Formula; System; Functional; Remark; Energy change on adsorption of the intact molecule (negative if bound) [eV]
bare Ir(111); "MoCl5 adsorbed on a full inhibitor layer of (dimethylamino)trimethylsilane (bound by SiMe3(NMe2) → SiC5H14N* + ½ H2; 1.9 per nm²), 1.59 nm² cell"; rev-vdW-DF2//r2SCAN+rVV10; "not checked against measurements; it binds more strongly between the inhibitors; the adsorbed precursor is ionized, so this holds only at about one per cell"; -1.34
amorphous HfO2 with 6.7 OH per nm²; "HfCl4 adsorbed on a full inhibitor layer of phenylphosphonic acid (bound by PhPO3H2 + OH* → PC6H5O3* + H* + H2O; 3.3 per nm²), 1.19 nm² cell"; rev-vdW-DF2//r2SCAN+rVV10; "not checked against measurements; includes a rearrangement of the surface; it binds more strongly between the inhibitors; one patch of a glass that a learned potential made"; -0.84
W(110)-(2×1)-O (0.5 ML, threefold hollow sites); "MoO2Cl2 adsorbed on a full inhibitor layer of (dimethylamino)trimethylsilane (bound by SiMe3(NMe2) → SiC3H9* + C2H6N*; 1.2 per nm²), 1.70 nm² supercell"; r2SCAN+rVV10; not checked against measurements; -2.30
clean Cu(111); "tricarbonyl(1,3-cyclohexadiene)ruthenium adsorbed on a full inhibitor layer of pyridine (bound by pyridine → C5H4N* + ½ H2; 4.7 per nm²), less one molecule per cell,, 1.48 nm² supercell"; rev-vdW-DF2//r2SCAN+rVV10; not checked against measurements; -0.57
w-CoO(0001) with a bridging OH density of 5.7 × 10¹⁴ cm⁻² (Co native oxide model); "MoO2Cl2 adsorbed on a full inhibitor layer of aniline (bound by aniline + OH* → C6H6N* + H2O; 3.6 per nm²), less one molecule per cell,, 1.40 nm² supercell"; r2SCAN+rVV10; "not checked against measurements; includes a rearrangement of the surface"; -2.24
Ru(0001), with a quarter layer of O in hcp hollows (2×2); "MoCl5 adsorbed on a full inhibitor layer of (dimethylamino)trimethylsilane (bound by SiMe3(NMe2) → SiC3H9* + C2H6N*; 1.1 per nm²), less one molecule per cell,, 1.76 nm² cell"; rev-vdW-DF2//r2SCAN+rVV10; not checked against measurements; -3.92
clean (100) surface of TiN; "trimethylgallium adsorbed on a full inhibitor layer of aniline (bound by aniline → C6H6N* + ½ H2; 4.5 per nm²), 1.78 nm² supercell"; optB88-vdW//r2SCAN+rVV10; not checked against measurements; -0.55
amorphous TiO₂ with 4.1 OH per square nanometre, following O-H* + MoOCl₄ → O-MoOCl₃* + HCl; H2 adsorbed, 1.46 nm² supercell; HSE06-D3(BJ)//r2SCAN+rVV10; "not checked against measurements; one patch of a glass that a learned potential made"; -0.08